Crystal  Symmetry  Case  experiment  Method  Result
Al1 Lu1 Te3  Cmc21  neutral vacant Te site  -  HSE06+D3  M_tot(with vacancy) − M_tot(pristine) 0.00 μ_B
GaAl3N4  Pmn21  (110) surface  -  r2SCAN+rVV10  surface energy γ 2.6 J/m^2
B1 N1 Zr4  P4122  (001) slab  -  r²SCAN  vacuum work function 3.6 eV
Cu1 In1 Mo2 O8  C2/c  -  -  HSE06  computed minimum direct band gap 1.30 eV; computed fundamental gap including spin–orbit effects 1.18 eV
Ho15Ga29Sb  Cm  -  -  HSE06  mass per unit volume 8.21 g/cc; energy above the convex hull of competing phases 22 meV atom⁻¹
C1 Hf2  P42/mnm  -  -  r²SCAN  ΔH_f -0.7 eV per atom
Ag1 Au13 Cu8 Pd2  Cmm2  -  -  r²SCAN  modulus of rigidity 37 GPa; elastic modulus 103 GPa
hafnium diarsenide  Pnma  -  -  r²SCAN  modulus of rigidity 80 GPa; elastic modulus 198 GPa
Ga4 K1 Pt3  P4/mmm  -  -  r²SCAN  mass per unit volume 9.80 g/cc; energy above the convex hull of competing phases 68 meV atom⁻¹; crystal binding energy relative to isolated atoms 4.21 eV per atom; Fermi-level density of states 0.46 per eV per atom
C2 N1 Zr8  C2/m  -  -  r²SCAN  ΔH_f -0.7 eV per atom
α-aluminum oxyhydroxide  -  -  density = 3.4 g/cm³ (diaspore)  r2SCAN+D4  mass per unit volume 3.42 g/cc
B1 Pd9 Zn3  P-3m1  neutral vacant Zn site, in the zinc-rich limit  -  r²SCAN  defect formation energy 2.5 eV
Ba1 Pd1 Pt2  Cm  neutral vacant Pd site, in the palladium-rich limit  -  r²SCAN  defect formation energy 0.8 eV
Ge1 La1 Ru1  P4/nmm  (001) slab  -  r²SCAN  surface energy γ 0.4 J/m^2
Cl8 Na7 Tl1  Fm-3m  -  -  the study of doping limits (r2SCAN+rVV10, against HSE06's band edges)  CBM energy minus n-type Fermi-level pinning energy 2.45 eV; p-type pinning level E_pin − E_VBM 0.22 eV
Bi2 N3 S2 Sc6  P-3m1  -  -  r²SCAN  magnetization M 0.0 Bohr magnetons per atom
Cr1 O6 Y2  Pnma  -  -  r²SCAN  mass per unit volume 4.51 g/cc; energy above the convex hull of competing phases -35 meV atom⁻¹; crystal binding energy relative to isolated atoms 6.23 eV per atom
Ge1 Mn6  P-1  -  -  r²SCAN  mass per unit volume 6.63 g/cc; energy above the convex hull of competing phases 48 meV atom⁻¹; crystal binding energy relative to isolated atoms 3.37 eV per atom; Fermi-level density of states 0.71 per eV per atom
Fe1 Ga1  R-3m  -  -  r²SCAN  K_0 129 GPa
Nd8 O9 Se3  P21/m  (201) slab  -  r²SCAN  surface energy γ 0.8 J/m^2
As4 Br2 F4 Ir4 Sr5  I4/mmm  -  -  r2SCAN+rVV10  K_0 70 GPa
double perovskite Ca2AlNbO6  -  -  -  HSE06  computed energy band gap 5.1 eV
hexagonal dinickel silicide  -  (11-24) slab, non-spin-polarized  Ni2Si (Pnma): work function = 4.94 eV  r²SCAN  vacuum work function 4.9 eV
Cu2 Mg1 Y2  P4/mbm  (101) slab  -  r²SCAN  surface energy γ 1.2 J/m^2
PtSbAs  Pnma  -  -  r²SCAN  mass per unit volume 9.83 g/cc; energy above the convex hull of competing phases 150 meV atom⁻¹; crystal binding energy relative to isolated atoms 4.11 eV per atom; Fermi-level density of states 0.19 per eV per atom
InSn2Bi  Pmmn  (101) surface  -  r2SCAN+rVV10  surface energy γ 0.5 J/m^2
Ca2 N3 P1  Cmce  (010) slab  -  r²SCAN  surface energy γ 0.9 J/m^2
HZO  I-4m2  -  -  r²SCAN  mass per unit volume 6.51 g/cc; crystal binding energy relative to isolated atoms 7.63 eV per atom
BaCd17Zn18Se36  I-42m  -  -  HSEsol  mass per unit volume 5.52 g/cc
As1 Li1 Sr1  P-6m2  -  -  r²SCAN  K_0 41 GPa
B2 O6 Pb1 Zn1  P2/c  -  -  r2SCAN+rVV10  V/N 11 Å^3/atom
Cu2 H1 O3 S1 Se1 Y2  R3m  -  -  r2SCAN+D4  V/N 15 Å^3/atom